DFT results

We ran RPBE on rescaled PBEsol geometries on a freestanding 0.68-nm-thick (111)-oriented thin film of Pt (space group Fm-3m) (slab of 3 atomic layers, ordered F adlayer (7.5 atoms/nm²) on the top surface) and found that its Fermi-level DOS normalized per conductor atom is 1.83 states/(eV atom).
We ran PBEsol + non-self-consistent spin-orbit coupling on rescaled r²SCAN geometries on a freestanding 1.49-nm-thick (110)-oriented thin film of Al2Au (space group Fm-3m) (7-atomic-layer-thick film) and found that its g(EF), electronic density of states per atom at the Fermi level is 0.348 states/(eV atom).
When a freestanding [110]-oriented nanowire, 0.8 nm in diameter, of HfN (space group Fm-3m) (14 atoms per unit cell, composition Hf7N7) is calculated with DFT (r2SCAN) (remark: magnetic here, unlike the bulk, perhaps spuriously; another spin state competes), the broadened density of states at the Fermi level (EF in the band gap) is 0.151 states/(eV atom).
We ran r²SCAN on PBEsol geometries on randomly distributed In_Ta substitutional defects in Ta (space group Im-3m) (concentration of 3.0 per 100 host sites) and found that its g(EF), electronic density of states per atom at the Fermi level is 1.1 states/(eV atom).
When randomly distributed Ir_Al substitutional defects in ScAl3 (space group Pm-3m) (Al-site fraction 16%, overall site fraction 12.0/100) is calculated with DFT (PBEsol), the g(EF), electronic density of states per atom at the Fermi level is 0.42 states/(eV atom).
We ran r²SCAN on PBEsol geometries on randomly distributed Ga_Cu substitutional defects in Cu (space group Fm-3m) (concentration of 2.9 per 100 host sites) and found that its g(EF), electronic density of states per atom at the Fermi level is 0.27 states/(eV atom).
We ran DFT (PBEsol) on structurally amorphous Co65W35 (quenched from the melt, started from a ferromagnetic spin configuration) (remark: not fully relaxed; a learned potential made the glass) and found that its electronic DOS N(εF) per atom is 1.2 states/(eV atom).
When randomly placed interstitial N atoms in Mo3Si (space group Pm-3n) (6.2 per 100 lattice sites) is calculated with r²SCAN on PBEsol geometries, the g(EF), electronic density of states per atom at the Fermi level is 0.48 states/(eV atom).